Calculated properties

| Formula | Space group | Case | Theory | Remark | Result |
|---|---|---|---|---|---|
| Rb2Cu2HfTe4 | C222, #21 | Sb_Te, substituted fraction x = 1/16 | ωB97X | doubtful | calculated widest gap near the Fermi level 5.045 eV |
| InBiO4 | P2/c | - | r²SCAN+rVV10 | - | calculated widest gap near the Fermi level 1.504 eV; calculated gap between filled and empty levels 0.283 eV |
| W2CrSe4Te2 | P3m1 | - | DFT-HSE06 | not the ground state; doubtful | calculated widest gap near the Fermi level 1.170 eV |
| BaTi2AlO6 | Cm, #8 | - | HISS | doubtful | calculated widest gap near the Fermi level 2.944 eV |